Calculated properties

We ran DFT (r2SCAN) on LuOSe (C2/m) and found that its compression modulus is 101 GPa.

We ran r²SCAN with the gap of HSE06, with independent particles on Ba₃GaN₃HF (Cc, No. 9) and found that its optical constant k of the film at 193 nm is 1.04 and its film n at 193 nm is 2.12.

When ZrNi₂B₂C (I4/mmm, No. 139) is calculated with DFT (r2SCAN), the calculated density is 6.66 g cm⁻³, the energy relative to competing phases is 91 meV/atom, the cohesive energy per atom is 6.32 eV per atom and the DOS at EF is 0.68 per eV per atom.

We ran Boltzmann equation in the hybrid HSE06 on Ga₄TiO₈ (C2/m, No. 12) and found that its coherence (tunnelling) conductivity normalised to total κL at 300 K (HSE06 + BTE) is 5.05 %, its lattice thermal conductivity anisotropy κ_max/κ_min at 300 K (HSE06) is 3.3, its κL along the lowest-κL direction (HSE06, 300 K) is 5.27 W/mK, its average frequency-normalised phonon broadening at 300 K at the HSE06 level is 2.4 % and its average κL at 300 K (HSE06, BTE) is 10.19 W/mK.

When Ga₄Bi₃As (I4̄2m, No. 121) is calculated with DFT (r2SCAN), the shear modulus μ is 29 GPa and the Young modulus is 72 GPa.

We ran DFT (r2SCAN) on Pb2Dy2O7 (Fd-3m) and found that its calculated density is 9.37 g cm⁻³ and its energy relative to competing phases is -35 meV/atom.

We ran DFT (r2SCAN) on MgZnSbI (P-3m1) and found that its cell volume per atom is 28.6 Å³/atom.

When tellurium monoxide (TeO) (P4₂/mmc, No. 131) is calculated with DFT (r2SCAN), the calculated density is 6.34 g cm⁻³, the energy relative to competing phases is 594 meV/atom, the cohesive energy per atom is 2.75 eV per atom and the DOS at EF is 0.49 per eV per atom. In the lab, TeO (amorphous) shows a density of 5.68 g/cm³.

When the CoZn (201) surface (C222₁, No. 20) is calculated with DFT (r2SCAN), the surface energy is 1.76 J/m2.

When BaWO₃F₂ (Pm, No. 6) is calculated with DFT (r2SCAN), the cell volume per atom is 16.7 Å³/atom.

We ran rev-vdW-DF2 on (NO)(SO3F) (R3m) and found that its ΔHf is -0.91 eV per atom.

When Sc₄Hf₂Tc₃Al₃ (P3̄m1, No. 164) is calculated with r²SCAN, with independent particles, the optical constant k of the film at 365 nm is 3.04 and the film n at 365 nm is 3.02.

We ran DFT (r2SCAN) on Ca₃Pd (Pnma, No. 62) and found that its polarization-dependent reflectance difference (633 nm) is 9 points, its average interband ε2 from 800 to 2500 nm is 33.2, its ⟨σ_abs⟩/V over the 700–1350 nm band for a small sphere in H₂O is 5.9 μm² per μm³ and its ⟨σ_abs⟩/V over the 400–700 nm band for a small sphere in H₂O is 53.7 μm² per μm³.

When half-Heusler MnNiAs is calculated with DFT (r2SCAN), the largest local moment is 3.74 μB, the magnetic polarization J is 1.06 T, the unsigned degree of spin polarisation at EF is 81 % and the FM stabilisation energy against the most favourable competing order is 189 meV per magnetic atom.

We ran DFT (r2SCAN) on Sr₃CaO₄ (Pm3̄m, No. 221) (remark: without LO-TO splitting) and found that its ω_max(Γ) is 348 cm^-1.

We ran DFT (r2SCAN) on the MgIr₂O₄ (311) surface (Fd3̄m, No. 227) (remark: may be polar) and found that its surface energy is 1.60 J/m2.